Calculated properties

(101) surface of α-cristobalite SiO2 with a single-silanol density of 4.9 nm⁻², etch step (*O)3HfF + HF(g) → (*O)2HfF2···*OH (HF adding across the Hf-O back bond; Hf in place of the reacting Si atom), 1.63 nm² cell by r2SCAN+rVV10 -> change in the cell's outward dipole (with the products adsorbed, from the surface before the step) -0.18 e Å
low-density amorphous structure of InGaZnO4 at 5.24 grams per cubic centimetre, O atom (neighbours Ga at 1.84 Å (which has 4 O), Zn at 1.94 Å (4 O), In at 2.08 Å (5 O); 3.29 Å from the defect) at an O vacancy (charge 0; the missing O was bonded to 1 In, 1 Ga and 1 Zn; nearest metals Zn at 1.6 Å, Ga at 1.8 Å, In at 2.5 Å, Zn at 2.6 Å and In at 3.1 Å), 1 eV broadening, energy scale calibrated to ZnO's measured peak by LAK with a full core hole on r2SCAN geometries (remark: not checked against measurements; a learned potential made the glass) -> peak cross-section of the O K-edge absorption (1st of 2 peaks) 1.28 Mb, peak cross-section of the O K-edge absorption (2nd of 2 peaks) 0.41 Mb